DFT results

Sc3TiZn4 (P4/mmm, No. 123) by r2SCAN meta-GGA => atomic volume 17.6 Å³/atom
HgBi2F8 (C2/m, No. 12) by HSE06 hybrid DFT => atomic volume 16.6 Å³/atom
Ti2FeZn3 (R-3m) by MACE-MPA-0 (machine-learned potential) => atomic volume 14.6 Å³/atom
HgPbS2 (P-4m2, No. 115), P = 1.5 GPa by GGA-PBEsol => atomic volume 28.9 Å³/atom